Crystal  Space group  Functional  Result
monoclinic C10H16CdN6NiO2  C2/c  r2SCAN+rVV10  Cd 4d electron count per atom (filled states) 10; barycentre of the filled part of the Cd 4d band referenced to the valence band edge E_v -6.32 eV; Ni 3d electron count per atom (filled states) 8.6; barycentre of the filled part of the Ni 3d band referenced to the valence band edge E_v -1.26 eV; C 2p electron count per atom (filled states) 2.7; barycentre of the filled part of the C 2p band referenced to the valence band edge E_v -4.56 eV
orthorhombic NbV6Mo5  Cmmm  DFT (r2SCAN)  rigidity modulus 45.2 GPa; Young's modulus E 127 GPa; Poisson coefficient 0.41; mass density 8.39 g/cc; incompressibility K 225 GPa; elastic anisotropy index Aᵁ 2.6
Zr2Pt3Al5  Cmc21  DFT (r2SCAN)  rigidity modulus 64.8 GPa; Young's modulus E 170 GPa; Poisson coefficient 0.31; mass density 8.86 g/cc; incompressibility K 149 GPa; elastic anisotropy index Aᵁ 0.25
hexagonal ordered Hf0.5Zr0.5  P-6m2  DFT (r2SCAN)  CIELAB lightness L* 83; a* -3; CIELAB b* 3; metric chroma C*_ab 5
Sr2InS4  P-1  r2SCAN+rVV10  hole effective mass at 7° from the b axis 1.6 m₀; hole eff. mass (6° from a) 2.3 m₀
triclinic KHg2MnBr8  P-1  r2SCAN+U+rVV10  effective mass of holes in a direction inclined at 3° to [011] 0.69 m₀; effective mass of holes in a direction inclined at 13° to [110] 2.7 m₀; effective mass of holes in a direction inclined at 13° to [1−11] 26 m₀
monoclinic K2WO2(P2O7)  C2/c  hybrid DFT (HSE06)  theoretical E_gap 5.52 eV
tetragonal RuAl8  I4/mmm  DFT (r2SCAN)  heat of formation -0.17 eV/atom
orthorhombic LaMg2Ga  Cmcm  DFT (r2SCAN)  Ga 4p electron count per atom (filled states) 3.3; Ga 4p-band center vs. E_F (occupied states) -1.95 eV
orthorhombic Cr2Ni3Pt3  Pmmm  DFT (r2SCAN)  main component V_zz of the EFG tensor at Cr 0.66 ×10²¹ V/m²; η of the EFG at Cr 0.79; Cr quadrupolar coupling constant C_Q (absolute value) 2.40 MHz; highest nuclear quadrupole resonance frequency of chromium 1.32 MHz
orthorhombic Ca3AgIn2  Cmmm  DFT (r2SCAN)  3d-projected local density of states at the Fermi level per eV per calcium atom 0.42; 4d-projected local density of states at the Fermi level per eV per silver atom 0.026; 5s-projected local density of states at the Fermi level per eV per indium atom 0.045; 5p-projected local density of states at the Fermi level per eV per indium atom 0.56
tetragonal Li3Ni2H7  I4/mmm  DFT (r2SCAN)  heat of formation -0.32 eV/atom
monoclinic C4H8AgN3S  P21/m  hybrid DFT (HSE06)  theoretical E_gap 4.74 eV
Cs2NaFeF6  Fm-3m  r2SCAN+U  maximum local spin magnetic moment μ_spin within a sphere 4.10 Bohr magnetons
trigonal CsV2SbO8  P-3  hybrid DFT (HSE06)  theoretical lowest direct bandgap 4.59 eV; theoretical SOC-corrected band gap 4.45 eV; theoretical minimum vertical band gap in the presence of SOC 4.59 eV
Ce2PuBr8  C2/m  r2SCAN+rVV10  NN Pu–Br separation 2.93 Å; NN Ce–Br separation 2.95 Å
hexagonal ErPdAl  P-62m  DFT (r2SCAN)  rigidity modulus 34.2 GPa; Young's modulus E 92.8 GPa; Poisson coefficient 0.36; mass density 8.62 g/cc; incompressibility K 107 GPa; elastic anisotropy index Aᵁ 1.7
monoclinic Sn2GeF8  C2/m  r2SCAN+rVV10  m_e* along b 0.48 m₀; electron effective mass m_e* at 6° to [10−1] 0.89 m₀; electron effective mass m_e* at 26° to [101] 2.3 m₀
orthorhombic Pt2CdGe  Pmmn  DFT (r2SCAN)  heat of formation -0.47 eV/atom
tetragonal Y2Pd4GaAl3  P-4m2  DFT (r2SCAN)  hyperbolic bandwidth 0.00 eV; mean interband ε″ (800–2500 nm) 32
tetragonal VFeRhIr  I-4m2  DFT (r2SCAN)  real part of the relative permittivity at 633 nm 3.3; imaginary part of the dielectric function at 633 nm 40
tetragonal CsCuC2  P42/mmc  DFT (r2SCAN)  main component V_zz of the EFG tensor at Cs -6.53 ×10²¹ V/m²; η of the EFG at Cs 0.00; Cs quadrupolar coupling constant C_Q (absolute value) 0.542 MHz; highest nuclear quadrupole resonance frequency of cesium 0.116 MHz; main component V_zz of the EFG tensor at Cu -18.8 ×10²¹ V/m²; η of the EFG at Cu 0.01
orthorhombic ScCu2Ga3  Immm  DFT (r2SCAN)  reflectivity at 450 nm 62 %; reflectivity at 550 nm 62 %; reflectivity at 633 nm 63 %; reflectivity at 650 nm 64 %
Mg(N3)2·6H2O  Fmmm  r2SCAN+rVV10  valence-band separation E_v1 − E_v2 0.04 eV
tetragonal ScNiGaN  P4/nmm  DFT (r2SCAN)  free-carrier plasma frequency 4.02 eV; √⟨v_F²⟩ 4.75 ×10⁵ m/s; ρ_0λ product 15.1 ×10⁻¹⁶ Ω m²; smallest intraband plasma frequency 3.60 eV; ω_p,max 4.21 eV; ρλ along the most favorable axis 13.2 ×10⁻¹⁶ Ω m²
ScZrCu  Fmmm  DFT (r2SCAN)  imaginary part of the interband dielectric function at 3 eV 12; imaginary part of the interband dielectric function at 5 eV 7.0
hexagonal YRh3Si2  P6/mmm  DFT (r2SCAN)  reflectivity at 450 nm 41 %; reflectivity at 550 nm 66 %; reflectivity at 633 nm 63 %; reflectivity at 650 nm 62 %
monoclinic Ti3NbMn  C2/m  DFT (r2SCAN)  main component V_zz of the EFG tensor at Nb 4.42 ×10²¹ V/m²; η of the EFG at Nb 0.95; Nb quadrupolar coupling constant C_Q (absolute value) 34.2 MHz; highest nuclear quadrupole resonance frequency of niobium 5.27 MHz; main component V_zz of the EFG tensor at Mn 1.56 ×10²¹ V/m²; η of the EFG at Mn 0.23
LiNiO2  C2/m  r2SCAN+U  Ni quadrupolar coupling constant C_Q (absolute value) 19.3 MHz; highest nuclear quadrupole resonance frequency of nickel 9.74 MHz; main component V_zz of the EFG tensor at O -6.08 ×10²¹ V/m²; η of the EFG at O 0.22; O quadrupolar coupling constant C_Q (absolute value) 3.76 MHz; highest nuclear quadrupole resonance frequency of oxygen 1.12 MHz
tetragonal ordered Cs0.5Rb0.5Br  P4/mmm  r2SCAN+rVV10  average Bader volume of Cs 35.8 Å3; average Bader volume of Rb 28.0 Å3; average Bader volume of Br 40.6 Å3
tetragonal Y2Ni3RuP4  P-4m2  DFT (r2SCAN)  saturation magnetic polarisation J_s 0.042 T; spin polarization at the Fermi level 30 %
monoclinic K2MgPt2O6  C2/m  DFT (r2SCAN)  electron effective mass m_e* at 18° to [10−1] 1.3 m₀; m_e* along b 1.5 m₀; electron effective mass m_e* at 9° to [101] 6.5 m₀